* hydroxylated (0001) slab of wurtzite ZnO (bridging OH: 5.6 nm⁻²), surface O atom (bonded to H and 2 Zn; 0.3 Å above the adsorbate-free surface's top heavy atom) beside intact adsorbed PH3, adsorbed at a surface density of 0.92 × 10¹⁴ per cm²: r2SCAN ΔSCF on r2SCAN+rVV10 geometries (remark: its lab check passed, but had no case like this; the slab has an unscreened polarization field; a bond of the surface opens) final-state relaxation term in BE(O 1s) − BE(substrate O 1s) 0.94 eV
* a-InGaZnO (In:Ga:Zn = 1:1:2), H atom (neighbours Zn at 1.73 Å (which has 3 O), In at 1.97 Å (5 O); nearest O at 2.64 and 2.91 Å) at interstitial H (charge -1; as H on metal; nearest metals Zn at 1.7 Å, In at 2.0 Å, In at 2.8 Å, Zn at 3.1 Å and Ga at 3.4 Å): LAK on r2SCAN geometries (remark: such values missed their lab check, which had only other elements; a learned potential made the glass; usually not the lowest form at this charge) quadrupolar coupling C_Q(²H) 0.062 MHz, quadrupolar asymmetry 0.19
* HI adsorbed on Mo(110) precovered with 5.3 I per nm², 1.12 nm² cell: rev-vdW-DF2 shortest I–Mo bond length between adsorbate and surface 2.85 Å, I-H bond length of the adsorbed species 1.69 Å
* LaF3(0001), reaction La(CH3CN)2* + 3 F* → La vacancy + LaF3(CH3CN)2(g) at a top La atom (originally bonded to 9 F), 1.33 nm² cell: rev-vdW-DF2//r2SCAN+rVV10 (remark: not checked against measurements; a state may be metastable) E_des of the etch product 4.45 eV
* In2O3 with an amorphous structure, In atom (bonded to 6 O; 2.60 Å from the defect) at interstitial H (charge -1; as a hydroxyl; nearest metals In at 2.5 Å, In at 2.6 Å, In at 2.8 Å, In at 2.9 Å and In at 3.3 Å): r2SCAN meta-GGA (remark: such values missed their lab check, which had only other elements; a learned potential made the glass; it may ionize in a larger cell; metals trap two of the electrons, and in HSE06 such forms are almost never as stable as charge +1) ¹¹⁵In nuclear quadrupole coupling constant (C_Q) -207 MHz, quadrupolar asymmetry 0.67
* monoclinic HfO2, Nb_Hf–N_i, charge -1, spin 1/2, about C1 symmetry, nucleus: Hf with 7 O at 2.03 to 2.86 Å and 1 N at 2.18 Å, 3.53 Å from the atom with the most spin: PBEsol on HSE06 geometries (remark: hardly checked against measurements for such a metal; this charge is never the stable one; the isotropic part lacks core polarization) isotropic component of the ¹⁷⁷Hf hyperfine tensor 34.5 MHz, axial part (A∥ − A_iso)/2 of the ¹⁷⁷Hf hyperfine tensor 0.83 MHz
* an extra Zn atom in amorphous Zn2SiO4, mean over cells' lowest sites: HSE06 on r2SCAN geometries (remark: not checked against measurements; a learned potential made the glass; charge or spin leaves the guest in some cells; a charge between them is left out, as it didn't stay on the guest) ε(0/+2) − E_v 3.22 eV
* amorphous In-Ga oxide (In:Ga = 1:1), O atom (bonded to 2 In and 1 Ga; 2.74 Å from the defect) at an O vacancy holding one H (charge -1; as H on metal; the missing O was bonded to 4 In; nearest metals In at 2.0 Å, In at 2.1 Å, In at 2.3 Å, In at 2.4 Å and In at 3.8 Å): r2SCAN meta-GGA (remark: not checked against measurements; a learned potential made the glass; it may ionize in a larger cell; metals trap two of the electrons, and in HSE06 such forms are almost never as stable as charge +1; without the cell's charged background, about 0.2 eV higher per unit of positive charge; with the core hole its sign may differ) initial-state ΔBE(O 1s) vs. the O mean in the defect-free film -0.48 eV, initial-state ΔBE(O 1s) vs. the same atom without the defect -0.07 eV
* Al3Sc (Pm-3m), free-standing (111) nanofilm (thickness 0.94 nm), conduction along [10-1] at 300 K, 4 atomic planes thick: r2SCAN meta-GGA (remark: not checked against measurements) electrical conductivity normalized to the bulk value for the same constant relaxation time 0.370
* R3m-structured InGaZnO4 with 4.9×10²⁰ F atoms per cubic centimeter in place of 1% of its O atoms, layered host with Ga and Zn in separate planes, neutral periodic dopants, site surrounded by 1 Ga and 3 Zn, undoped r2SCAN lattice kept, Wyckoff site symmetry 3m, no SOC: TASK on r2SCAN geometries (remark: the same calculation in HSE06 missed its lab check; another form is close in energy, and other methods may prefer it) increase in the optical gap ΔE_g,opt (undoped host, rigid bands, equal electron density) 0.721 eV, rigid-band electron optical effective mass of the undoped host at equal carrier density 0.369 m0, unscreened ħω_p (undoped host, rigid bands, same electron concentration) 1.35 eV
* isolated Zr atom on defective free-standing ML 1T-PtS2 (one V_S, upper S sublayer), adatom site after deposition from below: r2SCAN+rVV10 Q_B(Zr) 1.63 e, Zr magnetic moment (Hirshfeld) 0.91 μB, total magnetic moment 4 μB, minimum Zr–S distance 2.36 Å, minimum Zr–Pt distance 3.02 Å
* OH-covered amorphous SiO2 (4.1 nm⁻²), etch step (*O)3Si(OH) + HF(g) + HF(g) → (*O)2SiF(OH) + *OH + HF(g) (HF breaking the Si-O back bond, with a second HF as the proton's relay), Si site, starting Si-O bonds (Å): 1.60, 1.63, 1.64, 1.64, cell 1.45 nm²: RPBE//r2SCAN+rVV10 (remark: r2SCAN+rVV10 missed its lab check on barriers; one patch of a glass that a learned potential made; one site of one small amorphous model; the surface is metastable, as it has a lower form) E_a from the adsorbed state 1.34 eV
* H2 adsorbed on Si-terminated tetragonal WSi2(112) precovered with 7.2 F per nm², 1.24 nm² cell: RPBE//rev-vdW-DF2 (remark: the same calculation in rev-vdW-DF2 missed its lab check on clean surfaces; the surface itself rearranges; may include a further rebuilding of the surface) E_ads (negative if bound) 0.02 eV, adsorption energy penalty vs. the clean surface (positive = weaker binding) 0.00 eV
* beta-Ga2O3 (C2/m), Fe_Ga–Li_i, charge +1, spin 5/2, on the Ga site with 6 O at a mean 2.00 Å, about C1 symmetry, nucleus: Ga with 4 O at 1.83 to 1.86 Å, 3.3 Å from the atom with the most spin: DD-PBE0 on HSE06 geometries e²qQ/h for ⁶⁹Ga 13.3 MHz, ∫(ρ↑ − ρ↓) dV over the atom's Voronoi cell 0.006 electrons
* gas-phase oxygen atom transfer reaction Pt(CH2CHCH2)2 + N2O → PtO(CH2CHCH2)2 + N2: CCSD(T)//ωB97X-D3(BJ) (remark: the same calculation in ωB97M-V missed its lab check on activation energies; a far lower saddle may exist; its basis overbinds saddles with such heavy atoms, so the barrier is probably too low) activation enthalpy ΔH‡ at 298 K for the singlet pathway from isolated reactants 183.3 kJ/mol
* gas-phase ion-pair formation e⁻ + Zr(NMe2) → Zr⁻ + NMe2⁺ (rearranged) + e⁻: B2GP-PLYP-D3(BJ)//ωB97X-D3(BJ) (remark: not checked against measurements; a ground state's spin is unsure; an atom's spin-orbit lowering may be too small) thermochemical onset at 0 K 9.08 eV
* beta-Si3N4, Ti_Si–Vac_N, most stable geometry for each charge state: DD-r2SCAN (remark: not checked against measurements) P_min (q = +1, E_F at VBM), lowest principal value of the elastic dipole tensor P_ij (P > 0 for expansion) -4.7 eV, P_2 (principal elastic dipole components ordered P_1 ≤ P_2 ≤ P_3, positive = expansive), q = +1, E_F = E_VBM 3.1 eV, maximum eigenvalue of the elastic dipole tensor P_ij for q = +1 and E_F = E_VBM (positive = expansive) 5.5 eV
* cubic Y2O3 (Ia-3), N_O, net magnetization 0 μB (q = +1), 1 μB (q = 0): HSE06 + one-dimensional multiphonon theory (remark: one charge is never the lowest (negative U); the spin is unsure; a lower electronic state was found; the carrier changes its orbital on the way; one vibration describes it poorly; the host also self-traps holes; such values missed their lab check badly, and real capture can be far faster) direct multiphonon hole capture cross-section at 300 K, charge state 0 2.4e-16 cm², direct multiphonon hole capture cross-section at 150 K, charge state 0 2.3e-17 cm², direct multiphonon hole capture cross-section at 450 K, charge state 0 6.5e-16 cm², nonradiative hole capture coefficient at 300 K, direct multiphonon emission, for a centre initially in charge state 0 1.6e-09 cm³/s, apparent activation energy E_σ for hole capture at charge 0, from the cross-section near 300 K 0.08 eV
* cyclo[C(CH2CH3)(SiI3)CHCHCHCH]* → (EtCp)* + SiI3* on the Ni/Si-terminated NiSi(010) surface (axes b < a < c): optB88-vdW//rev-vdW-DF2 (remark: not checked against measurements; an adsorbate has partly split) ΔE_rxn (species adsorbed separately) -1.59 eV
* cubic BAs (F-43m), interstitial C, charge +1, 1 unpaired electron: PBEsol (partly with r2SCAN force constants) + T-matrix (remark: not checked against measurements; leaves out scattering by the defect's spin or reorientation; from a small supercell, whose images affect the defect strongly) lowest frequency of resonant phonon scattering, identified from phase shifts, sharp or broad 3.5 THz
* C (Fd-3m), Sn_C–C_i, most stable geometry for each charge state: DD-r2SCAN (remark: depends on the cell's size) defect relaxation volume in charge state +1 at E_F = E_VBM 26.4 Å^3, relaxation volume (charge state +1, electron reservoir at the CBM) 27.2 Å^3, minimum dE_f/dε over defect orientations for biaxial tensile strain in the (001) plane, q = +1, E_F at the VBM -1539 meV/%, largest (most positive) strain derivative of the formation energy among defect orientations, (001) biaxial tension, charge state +1, Fermi level at the valence band maximum -1054 meV/%, minimum ∂E_form/∂ε over orientations, uniaxial tension along [110] with lateral relaxation, charge state +1, Fermi level at E_v -889 meV/%, max ∂E_form/∂ε for [110] uniaxial stress, tension positive, maximum taken over orientations, charge state q = +1, ε_F = VBM -500 meV/%
* In-Zn-O in the amorphous phase (In:Zn at. ratio 1:1), O atom (bonded to 2 In and 2 Zn; 2.89 Å from the defect) at interstitial H (charge -1; as a hydroxyl; nearest metals In at 2.6 Å, Zn at 2.6 Å, In at 2.6 Å, In at 2.9 Å and Zn at 2.9 Å): r2SCAN meta-GGA (remark: such values missed their lab check; a learned potential made the glass; metals trap two of the electrons, and in HSE06 such forms are almost never as stable as charge +1; includes a lasting rearrangement of the glass) ¹⁷O quadrupolar coupling constant C_Q -2.24 MHz, quadrupolar asymmetry 0.81
* CH3N* → CH3* + N* on Si/Ti-terminated Ti5Si3(0001): harmonic transition-state theory on optB88-vdW//rev-vdW-DF2 (remark: the same calculation in rev-vdW-DF2 missed its lab check on barriers; the program warned about an electronic state; an adsorbed atom has sunk below the surface) log10 k_b (s⁻¹ per site, unit coverages) at 300 °C -23.2
* OOH on CH2CHCH2-precovered Ru(0001) (2.9 CH2CHCH2/nm²), supercell area of 1.02 nm²: rev-vdW-DF2 (remark: this method missed its lab check on clean surfaces; an adsorbed state may be short-lived) formation energy referenced to gas-phase H2O and H2 2.92 eV